Computed values

GGA-PBEsol run on BiSnPt2 (space group P-6m2, hexagonal), neutral Bi-on-Pt antisite, supercell size: 32 atoms finished: DOS near E_F (about ±0.4 eV) = 0.431 states/eV per atom
HSE run on SnV6Ge (space group Pm-3, cubic), substitutional Ga on the Sn site, on 1 of 4 sublattice sites finished: DOS near E_F (about ±0.4 eV) = 0.909 states/eV per atom
TM run on Al2Co2Ti (space group I4/mmm, tetragonal), substitutional Hf on the Ti site, on 1 of 5 sublattice sites finished: DOS near E_F (about ±0.4 eV) = 0.904 states/eV per atom, spin polarisation near the Fermi level = -32.99 %, total spin moment per cell = 14.07 Bohr magnetons, maximum local spin moment = 1.428 Bohr magnetons
GGA-PBEsol run on MoPt2-type Pt2W, substitutional Ca on the Pt site, dopant: Ca, 5.56% finished: DOS near E_F (about ±0.4 eV) = 0.581 states/eV per atom
r²SCAN run on Al3Cu2NiZr3 (space group P31m, trigonal), neutral Cu-on-Zr antisite, supercell size: 27 atoms finished: DOS near E_F (about ±0.4 eV) = 0.540 states/eV per atom
r²SCAN run on Sn5Ge4Si3 (space group Cm), neutral Si vacancy (next to 3 Ge and 1 Si), 36-atom cell finished: DOS near E_F (about ±0.4 eV) = 0.154 states/eV per atom
BEEF-vdW run on MoTi4C5 (space group R-3m, rhombohedral), substitutional N on the C site (site 1 of 3), on 1 of 20 sublattice sites finished: DOS near E_F (about ±0.4 eV) = 0.297 states/eV per atom
BEEF-vdW run on RhV3Ta2 (space group P63/mmc, hexagonal), substitutional Ti on the Ta site, on 1 of 12 sublattice sites finished: DOS near E_F (about ±0.4 eV) = 0.999 states/eV per atom
r²SCAN run on ZrNbCN (space group Pmm2) finished: DOS near E_F (about ±0.4 eV) = 0.317 states/eV per atom
r²SCAN run on Co6FeGe (space group P-6m2, hexagonal), neutral Fe-on-Co antisite (site 1 of 2), supercell size: 24 atoms (remark: doubtful: the cells may differ in a second way, such as a distortion that only some of them made, so their differences needn't come from the stated change) finished: DOS near E_F (about ±0.4 eV) = 0.844 states/eV per atom, spin polarisation near the Fermi level = -63.10 %
optB88-vdW run on Sc5SiS5 (space group C2/m, monoclinic), substitutional Y on the Sc site (site 1 of 3), on 1 of 20 sublattice sites finished: DOS near E_F (about ±0.4 eV) = 0.234 states/eV per atom
r²SCAN+SOC run on SnGaZn2Pd4 (space group P4/mmm, tetragonal) finished: DOS near E_F (about ±0.4 eV) = 0.359 states/eV per atom
rSCAN run on CuZr2S4 (space group I41/amd, tetragonal) finished: DOS near E_F (about ±0.4 eV) = 0.379 states/eV per atom
HSE run on TiRh4Al3 (space group P4/mmm), neutral Ti-on-Al antisite (site 2 of 3), 32-atom cell finished: DOS near E_F (about ±0.4 eV) = 0.404 states/eV per atom
HSE run on Al6CuNi3Pt2 (space group Cm, monoclinic) finished: DOS near E_F (about ±0.4 eV) = 0.220 states/eV per atom
BEEF-vdW run on SnGe6Si (space group R3m, rhombohedral), neutral Sn interstitial, supercell size: 32 atoms finished: DOS near E_F (about ±0.4 eV) = 0.151 states/eV per atom